## H-covered Si(001)-2×1 with rebonded SB steps, reaction Ge2H6(g) + H* → GeH3* + GeH4(g) (exchange with a surface group; the molecule's Ge atom gives one of its own H atoms to the leaving group, and takes the surface's) at a surface Si atom that is rebonded to a step, 4.73 nm² cell
ωB97M-V//r2SCAN+rVV10 results
remark: not checked against measurements
energy of adsorption before reaction, with negative values for bound states: -0.49 eV
reaction energy from separated reactants to separated products: -0.15 eV
ΔE_rxn from the separated reactants to the adsorbed products, prior to desorption: -0.45 eV
energy required to desorb the gaseous product: 0.29 eV

## SiO2(101) surface (α-cristobalite) bearing 4.9 OH/nm² as single silanols, reaction O-Mo(NtBu)2(NMe2)* + H → O-Mo(NtBu)2* + HNMe2 (ligand's removal by a hydrogen atom; following O-H* + Mo(NtBu)2(NMe2)2 → O-Mo(NtBu)2(NMe2)* + HNMe2; the grafted Mo is bonded to one O of the surface), surface supercell of 1.63 nm²
r2SCAN+rVV10 results
remark: not checked against measurements; the surface has already gained unpaired spins
energy of adsorption before reaction, with negative values for bound states: -1.00 eV